DFT results

crystal, space group, system, theory, remark, result
ScSi, Cmcm, stoichiometric crystal, r²SCAN + transition-state theory with r²SCAN vibrations, this method missed its lab check on diffusion in compounds; a lower path may exist, "Ea of Sc net-transport diffusivity (not tracer) at 300 °C, ∥ c 4.36 eV; log₁₀(Dc / cm² s⁻¹) for net Sc transport at 100 °C (non-tracer) -59.3; log₁₀(Dc / cm² s⁻¹) for net Sc transport at 300 °C (non-tracer) -38.7; log₁₀(Dc / cm² s⁻¹) for net Sc transport at 400 °C (non-tracer) -33.0; c-axis diffusion prefactor D0 for net mass transport of Sc (non-tracer) 0.4 cm²/s; activation volume for net-transport (non-tracer) diffusion of Sc along the c axis 1.23 atomic volumes"
ScAl, Pm-3m, 0.2 at.% excess Al, PBEsol + transition-state theory with r²SCAN vibrations, the same calculation in r2SCAN missed its lab check on diffusion in compounds; a lower path may exist, "Arrhenius activation energy of the Sc net-transport diffusion coefficient (not the tracer one) at 300 °C 1.86 eV; log10 D_Sc (cm²/s) at 100 °C, net transport, not tracer -28.5; log10 D_Sc (cm²/s) at 300 °C, net transport, not tracer -19.8; log10 D_Sc (cm²/s) at 400 °C, net transport, not tracer -17.4"